Calculated properties

a regular As-As bond with added 2 H near the interface of Al2O3 on As-terminated GaAs(001), 1.0 Å into the GaAs from interface 1, the upper As-terminated (001) face of GaAs against Al2O3 by r²SCAN (remark: one site in one model; shallow levels aren't counted) → charge state with the lowest formation energy at every Fermi level in the GaAs gap 0.00 e